* Sr2Zn4InSi3 (P-4m2, no. 115): r²SCAN imaginary part of the interband dielectric function at 3 eV 23, imaginary part of the interband dielectric function at 5 eV 6.5
* Zr4CN3 (Pm-3m): r²SCAN imaginary part of the interband dielectric function at 3 eV 2.7, imaginary part of the interband dielectric function at 5 eV 8.3